Calculated properties

hexagonal Be3SrO4 (space group #190) | at 0 K, r2SCAN | largest component of the clamped Pockels tensor 0.25 pm/V | constant-strain EO figure of merit n³r in the most favorable direction 1.3 pm/V | maximum ratio of clamped n³r to the dielectric constant in the field direction 0.16 pm/V
monoclinic PbRb2GeBr6 (space group #7) | at 0 K, r2SCAN | largest component of the clamped Pockels tensor 80.22 pm/V | largest product of refractive index cubed and clamped Pockels coefficient 665.7 pm/V | maximum clamped electro-optic figure of merit n³r/ε (ε along the field) 30.10 pm/V
monoclinic NbTaAg2O6 (space group #14) | at 0 K, the Pockels tensor | largest component of the clamped Pockels tensor 0.00 pm/V | maximum ratio of clamped n³r to the dielectric constant in the field direction 0.00 pm/V | constant-strain EO figure of merit n³r in the most favorable direction 0.0 pm/V
rhombohedral MoPbCa2O6 (space group #146) | at 0 K, r2SCAN | largest component of the clamped Pockels tensor 13.75 pm/V | constant-strain EO figure of merit n³r in the most favorable direction 160.1 pm/V | maximum ratio of clamped n³r to the dielectric constant in the field direction 7.19 pm/V
monoclinic Tl2TeO3 (space group #8) | at 0 K, r2SCAN | largest component of the clamped Pockels tensor 9.53 pm/V | largest product of refractive index cubed and clamped Pockels coefficient 115.7 pm/V | maximum clamped electro-optic figure of merit n³r/ε (ε along the field) 7.01 pm/V
Na7TaAs4 (space group P-43m) | at 0 K, r2SCAN+rVV10 | largest component of the clamped Pockels tensor 0.87 pm/V | constant-strain EO figure of merit n³r in the most favorable direction 11.8 pm/V | maximum ratio of clamped n³r to the dielectric constant in the field direction 0.71 pm/V
(H3O)PbI3 (space group P63) | at 0 K, r2SCAN | largest component of the clamped Pockels tensor 5.52 pm/V | maximum clamped electro-optic figure of merit n³r/ε (ε along the field) 2.73 pm/V | largest product of refractive index cubed and clamped Pockels coefficient 48.1 pm/V